DFT results

Calculations on Ag2In5 (space group I4/mmm, No. 139) with r²SCAN yield an absorption of a small sphere in water (400 to 700 nm) of 4.4 μm²/μm³ and an absorption of a small sphere in water (700 to 1350 nm) of 1.0 μm²/μm³. Calculations on NbV5W6 (space group Immm, No. 71) with r²SCAN yield an absorption of a small sphere in water (400 to 700 nm) of 11 μm²/μm³ and an absorption of a small sphere in water (700 to 1350 nm) of 4.6 μm²/μm³. With r²SCAN, we obtain for Sr2NiPdN (space group P4/mmm, No. 123) an absorption of a small sphere in water (400 to 700 nm) of 23 μm²/μm³ and an absorption of a small sphere in water (700 to 1350 nm) of 4.7 μm²/μm³. With r²SCAN, we obtain for LaYRh2B2N2 (space group P4mm, No. 99) an absorption of a small sphere in water (400 to 700 nm) of 15 μm²/μm³ and an absorption of a small sphere in water (700 to 1350 nm) of 9.2 μm²/μm³.